* V_O near an interface of HfO2/SiO2/Si(001), 3.5 Å into the amorphous HfO2 from interface 2, the first interface of SiO2 with HfO2, at a site bonded to 3 Hf: TASK (remark: one site in one model; shallow levels aren't counted; the defect moves or rebonds away from this site; a lower structure may be missing) stable charge state throughout the Si band gap 2 e
* O vacancy with added 2 F near the interface of SiO2 on Si(001) (model 2), 0.2 Å into the amorphous SiO2 from interface 1: HISS (remark: one site in one model; shallow levels aren't counted) stable charge state throughout the Si band gap 0.00 e
* an N dangling bond (backed by two Si) with S in place of the N near the interface of Si4O5N2 on Si(001), 3.7 Å into the amorphous Si4O5N2 from interface 2: DFT-HSE06 (remark: one site in one model; shallow levels aren't counted) stable charge state throughout the Si band gap 0.00 e
* Si3≡Si• center with its central Si replaced by P near the interface between HfO2 and Si(001), 0.7 Å into the Si from interface 2, the lower (001) face of Si against HfO2: DFT-r2SCAN (remark: one site in one model; shallow levels aren't counted) stable charge state throughout the Si band gap 0.00 e